At the r2SCAN+rVV10 level, SrHfO₃ (010) (Pnma) on a Fe (100) (Im3̄m) substrate (remark: an idealized interface; this method failed its lab check) shows an inverse interface capacitance 1/Ci (ions frozen) of -2.8 m²/F and an added EOT (electronic response only) of -1.0 Å.

At the r2SCAN+rVV10 level, TiN (001) on an Al₂O₃ (100) (β-gallia structure) substrate (remark: this method failed a lab check: a work of adhesion's change between two substrates) shows a W_sep of 0.50 J m⁻², an adhesion work (no more than twice the surface energy of the metal) of 0.50 J m⁻² and a wetting angle of 136 deg.

According to r2SCAN+rVV10, Zn (0001) (P6₃/mmc) on a SiGe (110) (F4̄3m) substrate has a shortest interatomic distance across the interface of 2.41 Å and an interface dipole of -0.75 eV.

At the r2SCAN level, IrGe in contact with Ge (110) shows an interfacial energy γ of 0.70 J m⁻².

At the HSE06 + spin-orbit coupling level, InP/In0.875Ga0.125As0.1875P0.8125 on InP(001) shows a CBO (second layer − the first layer) of -0.081 eV, a VBO (first layer − the second layer) of -0.118 eV, a calculated band gap Eg of the first layer of 1.384 eV and a calculated band gap Eg of the second layer of 1.185 eV.

At the r2SCAN+rVV10 level, Fm-3m TaC(100) on Pm-3m LuPd(100) shows a W_sep of 2.78 J m⁻², a shortest interatomic distance across the interface of 2.44 Å and a Φ(film) − Φ(substrate) of -0.04 eV.

According to HSE06 + spin-orbit coupling, the Al₀.₈₁₂₅In₀.₁₈₇₅As–In₀.₂₅Ga₀.₇₅As₀.₅P₀.₅ heterointerface on GaAs(001) has a CBO (second layer − the first layer) of -0.116 eV, a VBO (first layer − the second layer) of -0.175 eV, a calculated band gap Eg of the first layer of 1.848 eV and a calculated band gap Eg of the second layer of 1.556 eV.

According to r2SCAN+rVV10, TiN (001) on a NiSi (011) (MnP structure) substrate has a W_sep of 1.65 J m⁻², an adhesion work (no more than twice the surface energy of the metal) of 1.65 J m⁻², a wetting angle of 94 deg and an interfacial distance of 1.93 Å.

At the r2SCAN+rVV10 level, TiAl (101) on a Si₃N₄ (0001) (α-silicon nitride structure) substrate (remark: this method failed its lab check) shows a W_sep of 2.51 J m⁻², an adhesion work (no more than twice the surface energy of the metal) of 2.51 J m⁻² and a wetting angle of 77 deg.

According to r2SCAN+rVV10, NdS (100) (Fm3̄m) on a La₂SiO₅ (010) (P2₁/c) substrate has a shortest interatomic distance across the interface of 2.30 Å and an interface dipole of 0.29 eV.

According to r2SCAN, ScPt₃ in contact with Si (110) has an interfacial energy γ of -0.10 J m⁻².

According to r2SCAN+rVV10, In (110) (I4/mmm) on a ScNbO₄ (111̄) (P2/c) substrate (remark: this method failed a lab check: work of separation) has a W_sep of 0.53 J m⁻².

At the a dielectric-dependent hybrid + spin-orbit coupling level, the β-Al₁.₂₅In₀.₅Ga₀.₂₅O₃–β-Ga₂O₃ heterointerface on β-Ga₂O₃(010) shows a CBO (second layer − the first layer) of -0.429 eV, a calculated band gap Eg of the first layer of 5.590 eV and a calculated band gap Eg of the second layer of 5.041 eV.

According to r2SCAN, VRh₃ in contact with AlGaAs₂ (110) has an interfacial energy γ of 0.31 J m⁻².

At the r2SCAN with hybrid band edges level, a-Al₀.₆Mg₀.₄O₁.₁₁N₀.₁₂ deposited on GaN (remark: a learned potential made the glass; this method failed a lab check: barrier for electrons) shows a conduction band offset (insulator relative to the semiconductor) of 1.756 eV.

At the r2SCAN level, Ni₅Ga₃ in contact with ZnO (0001) shows an interfacial energy γ of 1.35 J m⁻².

At the r2SCAN+rVV10 with HSE06 band edges level, I-42m Cu2CdGeSe4(001) on P-4m2 AlGaAs2(001) [zincblende (100)] shows a VBO (film − the substrate) of -0.77 eV and a CBO (film − the substrate) of -1.69 eV.

According to r2SCAN+rVV10 with HSE06 band edges, Al (110)/single-layer GeSe (remark: the sheet didn't stay whole; this method failed a lab check: a barrier's change between two contacts, against spectra) has an n-type barrier height of 0.797 eV and a p-type barrier height of 1.074 eV.

According to a dielectric-dependent hybrid + spin-orbit coupling, Ca0.5Pb0.5Zr0.5Sn0.5O3/Ba0.5Pb0.5TiO3 on NdScO3(001) has a VBO (first layer − the second layer) of 0.137 eV, a calculated band gap Eg of the first layer of 4.412 eV and a calculated band gap Eg of the second layer of 2.615 eV.

According to r2SCAN+rVV10, Nb (110) (Im3̄m) on a Ta₃N₅ (001) (Cmcm) substrate has a shortest interatomic distance across the interface of 2.01 Å and an interface dipole of 1.53 eV.

At the r2SCAN+rVV10 level, TaS₂ (0001) (P6₃/mmc) on a BaSe (100) (Fm3̄m) substrate shows a shortest interatomic distance across the interface of 3.26 Å and an interface dipole of 1.52 eV.

According to r2SCAN+rVV10 with HSE06 band edges, TaNi₃ (001) (Pmmn)/Ga₂O₃ (0001) (R3̄c) (remark: this method failed a lab check: a barrier's change between two metals on one substrate) has an n-type barrier height of 1.55 eV and a p-type barrier height of 3.08 eV.

According to r2SCAN+rVV10, Mo (110) on a MoC (101̄0) (tungsten carbide structure) substrate has a W_sep of 5.96 J m⁻², an adhesion work (no more than twice the surface energy of the metal) of 5.96 J m⁻², a wetting angle of 40 deg and an interfacial distance of 1.56 Å.

At the r2SCAN+rVV10 with HSE06 band edges level, CaNb₂O₆ (010) (Pbcn) covered by Si₂N₂O (110) (Cmc2₁) shows a VBO (film − the substrate) of 1.74 eV and a CBO (film − the substrate) of 3.11 eV.